Calculated properties

| formula | space group | theory | result |
|---|---|---|---|
| Mn7SiO12 | I41/acd | r²SCAN+U | energy lowering from the most stable collinear to a non-collinear spin structure 0.0 meV per magnetic atom; non-collinear energy gain ΔE at fixed cell and atomic positions 0.0 meV per magnetic atom; noncoplanar stabilization energy relative to the most stable coplanar or collinear spin configuration 0.0 meV per magnetic atom; stabilisation energy of the lowest-energy order found (collinear or non-collinear) with respect to the candidate's own magnetic order 0.0 meV per magnetic atom; resultant moment per magnetic site with spin orientations relaxed 4.14 μ_B; magnetisation with non-collinear order allowed 1.61 T |
| Mn3GaN | Pm-3m | r2SCAN meta-GGA | energy lowering from the most stable collinear to a non-collinear spin structure 44.2 meV per magnetic atom; non-collinear energy gain ΔE at fixed cell and atomic positions 56.5 meV per magnetic atom; noncoplanar stabilization energy relative to the most stable coplanar or collinear spin configuration 0.0 meV per magnetic atom; stabilisation energy of the lowest-energy order found (collinear or non-collinear) with respect to the candidate's own magnetic order 72.9 meV per magnetic atom; relative spin angle θ for the closest neighbors that are not collinear 120 deg; resultant moment per magnetic site with spin orientations relaxed 0.00 μ_B |
| TiCrIr2B2 | P-62m | r2SCAN meta-GGA | energy lowering from the most stable collinear to a non-collinear spin structure 12.9 meV per magnetic atom; non-collinear energy gain ΔE at fixed cell and atomic positions 21.2 meV per magnetic atom; noncoplanar stabilization energy relative to the most stable coplanar or collinear spin configuration 0.0 meV per magnetic atom; stabilisation energy of the lowest-energy order found (collinear or non-collinear) with respect to the candidate's own magnetic order 12.9 meV per magnetic atom; relative spin angle θ for the closest neighbors that are not collinear 120 deg; resultant moment per magnetic site with spin orientations relaxed 0.00 μ_B |
| NpNiRu | Imma | r2SCAN meta-GGA | energy lowering from the most stable collinear to a non-collinear spin structure 0.0 meV per magnetic atom; non-collinear energy gain ΔE at fixed cell and atomic positions 0.0 meV per magnetic atom; noncoplanar stabilization energy relative to the most stable coplanar or collinear spin configuration 0.0 meV per magnetic atom; stabilisation energy of the lowest-energy order found (collinear or non-collinear) with respect to the candidate's own magnetic order 0.0 meV per magnetic atom; resultant moment per magnetic site with spin orientations relaxed 0.00 μ_B; magnetisation with non-collinear order allowed 0.00 T |
| Ni3(AsO4)2 | Cmce | r²SCAN+U | energy lowering from the most stable collinear to a non-collinear spin structure 0.0 meV per magnetic atom; non-collinear energy gain ΔE at fixed cell and atomic positions 0.0 meV per magnetic atom; noncoplanar stabilization energy relative to the most stable coplanar or collinear spin configuration 0.0 meV per magnetic atom; stabilisation energy of the lowest-energy order found (collinear or non-collinear) with respect to the candidate's own magnetic order 1.6 meV per magnetic atom; resultant moment per magnetic site with spin orientations relaxed 0.00 μ_B; magnetisation with non-collinear order allowed 0.00 T |